DFT results

formula; symmetry; case; functional; result
Hf2ZrNbS8; P3m1; at 4 GPa; HSE06+D3(BJ); N(E) within ~0.4 eV of E_F 0.159 states/eV per atom
NbSe7TeW3; P3m1, No. 156; -; r2SCAN+rVV10; N(E) within ~0.4 eV of E_F 0.261 states/eV per atom
Ge3SiTi2V6; C2, No. 5; -; r2SCAN; N(E) within ~0.4 eV of E_F 0.817 states/eV per atom
CoFe3Ni7Pt; Pmmm, No. 47; -; HSE06; "N(E) within ~0.4 eV of E_F 0.193 states/eV per atom; spin polarization near E_F -1.79 %; largest atomic spin magnetic moment 3.527 μB"